First-principles data

When an O atom (bonded to 3 Ga at 1.84 to 1.87 Å) in amorphous Ga₂O₃ (defect-free, quenched sample 3) is calculated with r²SCAN with semicore states (remark: such values missed their lab check; a learned potential made the glass), the quadrupole coupling C_Q of ¹⁷O is 5.83 MHz.